Compound; Symmetry; System; Theory; Remark; Result
the reaction Al(CH3)3I* + Cu* → Al(CH3)2I* + Cu(CH3)* on Al/Cu-terminated θ-CuAl2(101); -; -; r2SCAN+rVV10//rev-vdW-DF2; "this method puts whole depositions too far uphill; an adsorbate has partly split"; energy of reaction with all species adsorbed separately -0.50 eV
the aqueous cleavage of the Si-N bond of Si(NH2)F2-N(SiH3)2 (a cluster model of silicon nitride) by H2PO4⁻; -; 3 further explicit waters, etchant at 1 mol/L, associative path; LC-ωPBE-D3(BJ)/SMD//B3LYP-D4; "this method missed its lab check; no saddle was found, so a constrained structure stands in for it"; Gibbs free energy of the first transition state (Si-O bond formation) relative to the separated reactants at 25 °C 31.7 kJ/mol
fragmentation of surface-bound SiH3CH3 into surface-bound CH3 and SiH3 on silicon-terminated NiSi2(111) with 15.6 predeposited silicon atoms per square nanometer; -; in-plane cell area 1.15 nm²; harmonic transition-state theory on RPBE//rev-vdW-DF2; -; common logarithm of the reaction probability per molecule striking the surface from the gas at 300 °C -22.4
amorphous In-Ga-Zn-O (In:Ga:Zn = 5:1:3); -; "O atom (bonded to 4 In; 2.88 Å from the defect) at an O vacancy holding one H (charge +1; as H on metal; the missing O was bonded to 4 In; nearest metals In at 2.0 Å, In at 2.0 Å, In at 2.3 Å, In at 3.6 Å and In at 3.6 Å)"; DFT (r2SCAN); "not checked against measurements; a learned potential made the glass; without the cell's charged background, about 0.2 eV higher per unit of positive charge; with the core hole its sign may differ"; "initial-state ΔBE(O 1s) vs. the O mean in the defect-free film 0.42 eV; initial-state O 1s core-level binding energy shift relative to the same atom in the defect-free structure 0.23 eV"
C; Fd-3m; defect pair of a substitutional As dopant and a substitutional Be dopant (As_{C}–Be_{C}), ground-state configuration in each charge state; DD-r2SCAN; -; "(+1/0) donor level above the valence band 1.69 eV; pressure coefficient of the energy separation from the VBM up to the (+1/0) level 12 meV/GPa; d[E_C − ε(+1/0)]/dP -7 meV/GPa"
reaction Sc(CH3C(O)CHC(CH2)O)(acac)2* → Sc(acac)2* + CH3C(O)CHC(CH2)O* on Sc/Si-terminated ScSi(010) (axes c < a < b); -; acac: acetylacetonate; r2SCAN+rVV10//rev-vdW-DF2; "the same calculation in rev-vdW-DF2 missed its lab check; the saddle has no imaginary mode on a rigid slab"; activation energy (E_a) relative to the adsorbed reactant state 0.96 eV
adsorbed MoO2F2 on Mo(110) with preadsorbed C2H5 at 3.6 per nm²; -; in-plane cell area 1.12 nm²; r2SCAN+rVV10//rev-vdW-DF2; "the same calculation in rev-vdW-DF2 missed its lab check on clean surfaces; it may split as it lands"; coverage-induced change in adsorption energy from the clean surface (positive if weaker) 0.09 eV
sapphire (Al2O3); -; defect pair of a C atom occupying an O lattice site and a Hf atom occupying an Al lattice site (C_{O}–Hf_{Al}), ground-state configuration in each charge state; hybrid DFT (HSE06); not checked against measurements; "formation energy change ΔE_form at the VBM for defect charge +1 and a -1.5% hydrostatic change in cell volume 364 meV; formation energy change ΔE_form at the VBM for defect charge +1 and a +1.5% hydrostatic change in cell volume -356 meV; E_form(ε_biax = -2%) − E_form(ε_biax = 0), (001) plane, q = +1, E_F = E_V 976 meV; E_form(ε_biax = +2%) − E_form(ε_biax = 0), (001) plane, q = +1, E_F = E_V -730 meV; change in defect formation energy at -1% strain under uniaxial stress along [100] for charge state +1, most favorable orientation, Fermi level at the VBM 153 meV; change in defect formation energy at +1% strain under uniaxial stress along [100] for charge state +1, most favorable orientation, Fermi level at the VBM -142 meV"
HfO2; Pca21; Ti on Hf's site next to interstitial O, charge +1, spin 1/2, about C1 symmetry, nucleus: Hf with 7 O at 2.03 to 2.25 Å, 4.61 Å from the atom with the most spin; hybrid DFT (HSE06); "this charge is never the stable one; the electron may be partly the host's own; the isotropic part lacks core polarization"; "¹⁷⁷Hf Fermi contact hyperfine interaction 3.31 MHz; axial part (A∥ − A_iso)/2 of the ¹⁷⁷Hf hyperfine tensor 0.52 MHz"
amorphous indium gallium oxide with an atomic In:Ga ratio of 1:1; -; "In atom (bonded to 5 O; to 6 O without the defect; 3.77 Å from the defect) at an O vacancy with one H 3.3 Å away (charge -1; as H on metal; the missing O was bonded to 1 In and 2 Ga; the metals nearest to the vacant site are In at 1.5 Å, Ga at 1.7 Å, Ga at 2.7 Å, Ga at 3.5 Å and In at 3.7 Å)"; DFT (r2SCAN); "such values missed their lab check, which had only other elements; a learned potential made the glass; metals trap two of the electrons, and in HSE06 such forms are almost never as stable as charge +1; the sign means little, as η is near 1"; "quadrupole coupling constant C_Q of ¹¹⁵In -230 MHz; quadrupole asymmetry parameter η 0.96"
reaction NiCp(NO)* + H* → Ni(NO)* + CpH* on Ni(111); -; -; optB88-vdW//rev-vdW-DF2; "the same calculation in rev-vdW-DF2 missed its lab check; the path's real top is probably higher; only an estimate, as no saddle converged"; energy barrier measured from the isolated adsorbed reactants 1.17 eV
wurtzite GaN; P63mc; Ca on Ga's site, charge +1, spin 1, about Cs symmetry, nucleus: Ga with 4 N at 1.93 to 1.95 Å, 4.68 Å from the atom with the most spin, mean of 2 alike; DD-PBE0 on HSE06 geometries; -; Voronoi atomic spin population ρ 0.003 electrons
layered hexagonal ZnO doped with 25 cat% Ca, held flat; -; epitaxially strained to the (0001) plane of the wurtzite phase at +2% biaxial strain, single Zn36Ca12O48 SQS; r2SCAN+rVV10; -; "effective coordination number around Zn 3.6; average bond length of Zn 1.962 Å; effective coordination number around Ca 4.7; average bond length of Ca 2.214 Å; effective coordination number around O 3.6; average bond length of O 2.008 Å"
amorphous In-Ga-Zn-O (In:Ga:Zn = 3:1:1); -; In atom (bonded to 6 O at 2.07 to 2.40 Å), undefected host, quenched structure no. 8; HSE06 on r2SCAN geometries; "such values missed their lab check, which had only other elements; a learned potential made the glass"; quadrupole coupling constant C_Q of ¹¹⁵In 136 MHz
gaseous GaCl2(hfac); -; name: dichloro(hexafluoroacetylacetonato)gallium; G0W0@ωB97X-D3(BJ)//ωB97X-D3(BJ); not checked against measurements; "electron binding energy of occupied level 14, numbered downward from the highest with degenerate levels taken together 17.5 eV; electron binding energy of occupied level 15, numbered downward from the highest with degenerate levels taken together 17.7 eV; electron binding energy of occupied level 16, numbered downward from the highest with degenerate levels taken together 17.8 eV; electron binding energy of occupied level 17, numbered downward from the highest with degenerate levels taken together 18.5 eV; electron binding energy of occupied level 18, numbered downward from the highest with degenerate levels taken together 19.6 eV; electron binding energy of occupied level 19, numbered downward from the highest with degenerate levels taken together 20.0 eV"
*CH2CHCCH → *CHCHCCH + *H on NiAl(100) (Al-terminated); -; -; RPBE//rev-vdW-DF2; not checked against measurements; energy of reaction with all species adsorbed separately 0.08 eV
zinc-blende ZnSe; -; interstitial Se (Se_{i}), spin-polarized, total moment 1 μB at charge state +1 and 0 μB at charge state 0; HISS; such values missed their lab check; spectral width of the emission at T = 0 K (e⁻ capture, initial q = +1) 0.21 eV
reaction Ir(C2H4)2(acac)* → Ir(CH3C(O)CC(CH3)O)(C2H4)2* + H* on Ir(211) precovered with 2.2 B per nm²; -; 1.82 nm² cell, acac: acetylacetonate; harmonic transition-state theory on rev-vdW-DF2; "this method missed its lab check on clean surfaces' barriers; it may split as it lands; may be too fast, as any rise to the separated fragments isn't counted"; "log10(k_1/s⁻¹), forward step, T = 200 °C 9.2; log10(k_1/s⁻¹), forward step, T = 300 °C 9.8; log10(k_1/s⁻¹), forward step, T = 400 °C 10.3"
t-Hf0.5Zr0.5O2 (112) slab in vacuum (P42/nmc, 8 cation layers); -; Miller indices referred to a 3.6 × 3.6 × 5.2 Å cell, alternating Hf and Zr planes, 5 H2O adsorbed per 37 Å² cell on each surface; r2SCAN on r2SCAN+rVV10 geometries; "not checked against measurements; it may have no barrier to the lower form; some molecules are loosely bound and turn easily; sensitive to the arrangement of H; only metastable"; size of the vacuum-level shift from one face to the other 0.45 eV
transition state 2 of the aqueous-phase Si(OSiH3)(OH)2-OSiH3 + H3PO4 reaction (Si–O scission, cluster model of SiO2); -; "no further explicit waters, etchant at 1 mol/L, associative path; at this point: Si-O breaks"; B3LYP-D4/C-PCM; -; "internuclear distance of the scissile Si–O bond to the leaving group 2.227 Å; magnitude of the imaginary vibrational frequency 74 cm^-1"
amorphous gallium zinc oxide with an atomic Ga:Zn ratio of 2:1; -; "O atom (neighbours Ga at 1.84 Å (which has 3 O), Zn at 1.86 Å (3 O), Zn at 1.93 Å (4 O); 2.34 Å from the defect) at an O vacancy (charge 0; the missing O was bonded to 2 Ga and 1 Zn; nearest metals Ga at 1.5 Å, Ga at 1.6 Å, Zn at 2.4 Å, Zn at 3.1 Å and Ga at 3.2 Å)"; r2SCAN with half a core hole; "such values missed their lab check; a learned potential made the glass"; "O K-edge onset energy relative to that of the same atom in the defect-free cell -0.32 eV; shift in the center of gravity of the O K-edge absorption relative to the same atom without the defect -0.14 eV"
amorphous In-Ga-Zn oxide (In:Ga:Zn = 1:1:2); -; "Zn atom (bonded to 4 O; 2.48 Å from the defect) at interstitial H (charge -1; as H on metal; nearest metals Zn at 1.8 Å, Zn at 1.8 Å, Zn at 2.5 Å, Zn at 2.7 Å and In at 3.0 Å)"; DFT (r2SCAN); "such values missed their lab check; a learned potential made the glass; usually not the lowest form at this charge"; "C_Q (e²qQ/h) of ⁶⁷Zn -21.7 MHz; quadrupole asymmetry parameter η 0.84"
HCl adsorbed on Al-terminated D023-ZrAl3(110); -; -; r2SCAN+rVV10//rev-vdW-DF2; the same calculation in rev-vdW-DF2 missed its lab check; adsorption energy (negative values indicate binding) -0.25 eV
single O atom inserted into amorphous W2C; -; not ZPE-corrected, lowest-energy site of one cell, surrounding W atoms at 2.08, 2.14, 2.14 and 2.15 Å; DFT (r2SCAN); "not checked against measurements; a learned potential made the glass"; solution energy E_sol at the lowest-energy site (per atom, referenced to triplet O2 gas) -2.52 eV